r²SCAN run on a-InZnO (In:Zn = 2:1), O atom (bonded to 3 In and 1 Zn; 3.46 Å from the defect) at interstitial H (charge -1; as H on metal; nearest metals Zn at 1.8 Å, In at 1.9 Å, Zn at 2.3 Å, Zn at 2.9 Å and In at 3.5 Å) (remark: such values missed their lab check; a learned potential made the glass; usually not the lowest form at this charge) finished: ¹⁷O NMR quadrupolar coupling parameter C_Q = 1.56 MHz, asymmetry η_Q of the quadrupole coupling tensor = 0.44
TASK run on interstitial H near the interface of SiO2 on the polar faces of Al0.25Ga0.75N, 1.0 Å into the amorphous SiO2 from interface 1, the metal face, (0001), of Al0.25Ga0.75N against SiO2, bonded to 1 O at charge +1, bonded to 1 Ga at charge -1 (remark: one site in one model; the H stays a proton, with its electrons on the stack's own atoms; the same calculation in HSE06 missed its lab check) finished: effective correlation energy U (negative for negative-U behavior), charge state 0 = -2.00 eV
r²SCAN run on Ir (Fm-3m), cleavage along a (111) plane doped with Mg at Ir sites, Mg areal density 3.91 nm⁻², i.e. 1 per 4 in-plane primitive cells, uncharged cell, interlayer spacing 2.22 Å at the cut finished: unrelaxed E_sep (opening δ = 0.25 Å) = 0.518 J/m2, unrelaxed E_sep (opening δ = 0.45 Å) = 1.289 J/m2, unrelaxed E_sep (opening δ = 0.65 Å) = 2.080 J/m2, unrelaxed E_sep (opening δ = 0.9 Å) = 2.938 J/m2, unrelaxed E_sep (opening δ = 1.4 Å) = 4.074 J/m2, unrelaxed E_sep (opening δ = 2.2 Å) = 4.812 J/m2
r2SCAN+rVV10 run on BiSbTe3 (P2/m), Sc on Sb's site, an ordered alloy finished: net atomic charge of Sc from Bader analysis, defect charge state 0 = 1.68 e
GGA-PBEsol run on rock-salt MgO supercell with 6 of its 16 Mg atoms replaced by Be, space group P1, single quasi-random configuration, relaxed stress-free cell (remark: not checked against measurements; the rock-salt cell is probably only metastable; the rock-salt cell is far from its ideal form) finished: lowest Γ-point optical phonon frequency (32-atom cell, no LO-TO splitting) = 116 cm⁻¹
optB86b-vdW run on a bilayer of PtSSe (Se-Pt-S from the bottom) on PtS2 in AbC CaB stacking, sites lettered from the bottom, anions in capitals, strained to a common lattice (remark: not checked against measurements) finished: change in electrostatic potential from the bottom vacuum to the top vacuum = -619.0 mV
ωB97M-V/C-PCM//B3LYP-D4 run on the aqueous cleavage of the Si-O bond of Si(OH)-O at a corner of the cube Si8O12, whose other corners bear H (a cluster model of SiO2) by water (helped by H3PO4), 3 further explicit waters, etchant at 1 mol/L, a second alternative to the lowest path found, associative path (remark: this method missed its lab check) finished: Gibbs free energy of activation ΔG‡ at 25 °C for the greatest climb from the reactants or any previously reached minimum = 108.2 kJ mol⁻¹
rev-vdW-DF2 on r2SCAN+rVV10 geometries run on one Sr atom on suspended single-layer 1H-WS2 with a pair of neighbouring V_S in the upper face (remark: not checked against measurements) finished: permeation barrier through the sheet from the upper side, relative to the adsorption site where the atom lands = 8.98 eV, penetration barrier from below, relative to the landing site = 9.20 eV
r²SCAN run on a-InGaO (In:Ga = 1:2), O atom (bonded to 3 Ga; 2.64 Å from the defect) at an O vacancy (charge 0; the missing O was bonded to 2 In and 2 Ga; nearest metals Ga at 1.5 Å, In at 1.8 Å, In at 2.2 Å, Ga at 2.5 Å and Ga at 3.7 Å) (remark: such values missed their lab check; a learned potential made the glass) finished: ¹⁷O NMR quadrupolar coupling parameter C_Q = 5.57 MHz, asymmetry η_Q of the quadrupole coupling tensor = 0.37
harmonic transition-state theory on RPBE//rev-vdW-DF2 run on reaction CO* → C* + O* on Si-terminated NbSi2(10-12) precovered with 11.7 O per nm², cell cross-section 1.53 nm^2 (remark: the layer has a lower arrangement that the search missed; the surface itself rearranges; may include a further rebuilding of the surface; any barrier to entering the layer is left out) finished: common logarithm of the reaction probability per surface collision from the gas phase at 300 °C, layer blocking not included = -2.7
r²SCAN run on NbN (Fm-3m), stretched along [111] with all other stress components relaxed to a constant 2 GPa hydrostatic tension, stress and strain in excess of their hydrostatic values (remark: not checked against measurements; in r2SCAN the structure is unstable, or nearly so, even before it's strained; another distortion may set in much earlier; earlier instabilities weren't tested) finished: theoretical tensile strength, taken at the first true-stress peak = 98.8 GPa, engineering strain corresponding to the ideal tensile strength = 50 %
HSE run on cubic diamond (C), substitutional Zr dopant (ZrC), charge +1, spin 1/2, about Cs symmetry, nucleus: C with 4 C at 1.51 to 1.54 Å, 3.61 Å from the atom with the most spin, mean of 2 alike finished: isotropic HFCC for ¹³C = 7.35 MHz, ¹³C anisotropic hyperfine parameter b (A∥ = a + 2b) = 1.41 MHz, Voronoi spin population of the atom = 0.010 electrons, atomic s spin population ρ_s (PAW sphere) = 0.001 electrons, PAW-sphere p spin population of the atom = 0.006 electrons
HISS run on As vacancy with added N near the interface of Al2O3 on GaAs(001) terminated by Ga, 1.7 Å below interface 1 on the GaAs side, top Al2O3/cation-terminated GaAs(001) interface (remark: one site in one model; the defect moves or rebonds away from this site; includes a wider rearrangement of the stack; not checked against measurements) finished: energy required to remove the N atom to a free neutral atom at fixed defect charge 0 = 5.72 eV
DD-PBE0 on HSE06 geometries run on bixbyite In2O3 (Ia-3), Ag on In's site, charge +1, spin 1/2, on the In site with 6 O at a mean 2.18 Å, about Ci symmetry, nucleus: Ag with 6 O at 2.04 to 2.24 Å, part of the defect and with the most spin (remark: transition-metal guests' couplings missed their lab check; the orbital term is left out, and may be large) finished: b(¹⁰⁷Ag) (A∥ = a + 2b) = -20.6 MHz
r²SCAN run on undercoordinated Si site (three C neighbors, one dangling bond) to which O has been added near the boundary between SiO2 and the polar planes of 4H-SiC (model 3), interface 1 (SiO2 on the silicon face, (0001), of 4H-SiC), 0.7 Å into the 4H-SiC (remark: one site in one model; the site was built around H, so may be tight; a lower structure may be missing; not checked against measurements) finished: energy of the passivation reaction with atoms taken from or returned to O2 molecules, for a Fermi level in the middle of the 4H-SiC band gap (negative when exothermic) = -3.13 eV, passivation reaction energy (negative if exothermic) from H2O, releasing H2 (Fermi level at mid-gap of 4H-SiC) = -0.64 eV
binary-encounter-Bethe (BEB) theory on G0W0 levels//ωB97X-D3(BJ) run on gaseous SnCl3(NiPr2), name: trichloro(diisopropylamido)tin (remark: not checked against measurements) finished: 10 eV total electron ionisation (EI) cross-section = 0.159 Å², 12 eV total electron ionisation (EI) cross-section = 0.583 Å², 15 eV total electron ionisation (EI) cross-section = 4.06 Å², 20 eV total electron ionisation (EI) cross-section = 11.9 Å², 30 eV total electron ionisation (EI) cross-section = 22.8 Å², 50 eV total electron ionisation (EI) cross-section = 31.5 Å²
r2SCAN ΔSCF on r2SCAN+rVV10 geometries run on uncovered (0001) face of cobalt, C atom (bonded to 2 H, C and Al; C-C 1.53 Å, C-Al 1.98 Å) of intact adsorbed AlEt3, 1.19 nm⁻² coverage (remark: not checked against measurements; partly dissociated, with a bond stretched by over 18%; at best metastable, as a reacted form is lower) finished: core-level C 1s binding-energy shift (relative to C bonded to 2 H, C and Al in gaseous AlEt3, after adding the adsorbate-free surface's work function) = -0.99 eV, initial-state part of the C 1s shift (relative to C bonded to 2 H, C and Al in gaseous AlEt3, after adding the adsorbate-free surface's work function) = 0.94 eV, final-state (screening) part of the C 1s shift (relative to C bonded to 2 H, C and Al in gaseous AlEt3, after adding the adsorbate-free surface's work function) = -1.93 eV
r2SCAN+rVV10 with PBEsol's Born charges and ε∞ run on perovskite (SrZrO3)_8 containing 1 Zr-site In and 1 O-site F, lowest-energy configuration found, zero stress, space group P1, pseudocubic axes a ≤ b ≤ c, single-domain response at 0 K and constant strain (remark: this method missed its lab check) finished: ⟨ε_s⟩ = 29.4, static dielectric constant along a = 27.7, b-axis static dielectric constant = 28.0, static ε_r along c = 32.6
HSE run on BN (F-43m), substitutional Rh on the B site (RhB) finished: nearest-neighbor Rh-N distance (charge state +2) = 1.81 Å, off-centre displacement of the Rh atom at charge +2 = 0.03 Å, nearest-neighbor Rh-N distance (charge state +1) = 1.84 Å, off-centre displacement of the Rh atom at charge +1 = 0.09 Å, nearest-neighbor Rh-N distance (charge state 0) = 1.86 Å, off-centre displacement of the Rh atom at charge 0 = 0.01 Å
r2SCAN+rVV10//rev-vdW-DF2 run on Al(C2H5)Cl* dissociation to AlCl* + C2H5* on NiAl(100)-Al (remark: the same calculation in rev-vdW-DF2 missed its lab check) finished: E_TS − E_IS, with the adsorbed reactant as initial state = 0.42 eV
B3LYP-D4/C-PCM run on first activated complex formed when an aqueous HF2⁻ ion breaks the silicon–nitrogen bond of the SiCN model compound SiF3-N(CH3)SiH3, 3 further explicit waters, etchant at 1 mol/L, associative path; at this point: Si-F forms finished: Si–N distance to the leaving group = 1.680 Å, magnitude of the imaginary frequency ν‡ = 44 cm⁻¹, length of the partially formed Si-F bond = 2.464 Å, ∠(forming bond, bond to LG) = 80 degrees
GGA-PBEsol run on 1T-HfS2-monolayer-supported Re6 cluster, best structure from the search, no reaction with the substrate (remark: the same calculation in r2SCAN+rVV10 missed its lab check; a much lower form may have been missed; rests on an intact structure that is metastable against reacting with the surface; the flat form isn't level) finished: energy gain per atom on clustering of isolated adatoms (positive if clustering is favorable) = 0.92 eV, formation energy per atom relative to the bulk metal = 2.70 eV, cluster binding energy per atom with respect to atoms in vacuum (> 0 if bound) = 6.09 eV, binding energy relative to separate adsorbed clusters of 4 and 2 atoms (positive if bound) = 4.16 eV
LAK on r2SCAN geometries run on amorphous In-Ga-Zn oxide (In:Ga:Zn = 2:1:3), O atom (bonded to 2 In and 2 Zn; 3.16 Å from the defect) at interstitial H (charge -1; as a hydroxyl; nearest metals In at 2.3 Å, In at 2.5 Å, Zn at 2.5 Å, Zn at 2.6 Å and Zn at 2.7 Å) (remark: such values missed their lab check; a learned potential made the glass; metals trap two of the electrons, and in HSE06 such forms are almost never as stable as charge +1) finished: ¹⁷O NMR quadrupolar coupling parameter C_Q = -2.40 MHz
PBEsol ΔSCF on r2SCAN+rVV10 geometries run on α-cristobalite SiO2(101) with 4.9 NH2 per nm², O atom (in O2; bonded to O; accepting an H bond from N) of reacted O3 (split into H2NO (with NH2 from the slab, with no bond to the surface) and O2 (on Si)), coverage 0.61 per nm² (remark: its lab check passed, but had no case like this; one of several forms of this termination; the surface is metastable, as it has a lower form; other products may be lower; less sure, as electrons probably drifted into a level that the hole pulls down) finished: O 1s BE (vs. E_vac of the adsorbate-free surface, one-point calibration to experiment) = 536.79 eV, ΔE_B(O 1s) relative to the substrate line = 0.44 eV